KBaP (F-43m) / PBEsol (remark: doubtful) / harmonic average of the effective mass of holes over crystal directions: 1.200 m₀
BaZnAsH (P3m1, no. 156), keeping the BaZnPH lattice / r2SCAN / calculated band-gap energy: 1.59 eV
RbAgSe (P6₃/mmc, no. 194) / PET-OMat-S+D3(BJ) (machine-learned potential) / mean atomic volume: 29.1 Å³/atom
Mg3HgS4 (P-43m), at 3 GPa / GW (G₀W₀@PBE) / calculated band-gap energy: 3.39 eV
CsKPbF₆ (P3m1, no. 156), ε_biax = -3% in the (0001) plane / SevenNet-0 (machine-learned potential) / mean atomic volume: 19.2 Å³/atom
Hf₂Ag (I4/mmm, no. 139), keeping the Ti₂Ag lattice / LAK / electronic density of states near the Fermi level (within about 0.2 eV): 0.452 states/eV per atom / ⟨vF⟩: 5.234 10⁵ m/s
Sr₂CuO₂Cl (R3̄m, no. 166), keeping the Sr₂CuO₂Br lattice / HSE06 / calculated band-gap energy: 4.02 eV
Ca₄AsS₂Cl (I4/mmm, no. 139) / r2SCAN / lattice constant a: 5.780 angstrom / length of lattice vector c: 11.71 angstrom / density ρ: 2.842 g/cm3 / avg. NN distance rNN: 2.863 angstrom
InHCl (I4/mmm, no. 139), external pressure of 2 GPa / evGW@r2SCAN / calculated minimum vertical band gap: 4.750 eV
V2GaC (P63/mmc) / HSE06 / mean atomic volume: 11.6 Å³/atom
Y₂CuAl (P4/mmm, no. 123) / PET-OMAD-S (machine-learned potential) / mean atomic volume: 21.5 Å³/atom
CeSnO4 (P4/mmm), -1.5% biaxial strain in the (001) plane / SevenNet-l3i5 (machine-learned potential) / total energy per atom referenced to zero strain: 7.584 meV atom⁻¹ / average in-plane normal stress (+ tensile, − compressive): -6.482 GPa
Cd3HgSTe3 (P3m1), -1% uniaxial strain along [11-20] / SOGGA11-X / mean atomic volume: 33.2 Å³/atom
Al₂Ga₂TiO₈ (C2/m, no. 12) / HSE06 / highest Gamma-point phonon wavenumber of the calculated cell: 882.8 cm⁻¹ / energy relative to the composition-weighted average of Ga₄TiO₈ and Al₄TiO₈ in their C2/m forms: 8.874 meV atom⁻¹
HfPtPdCu (I4̄m2, no. 119), ε_biax = +0.8% in the (001) plane / r2SCAN / min. optical phonon freq. at Γ (imag. as negative): 121.2 cm⁻¹
YNiIn (P6̄2m, no. 189) / PET-MAD-S 1.6 (machine-learned potential) / mean atomic volume: 20.0 Å³/atom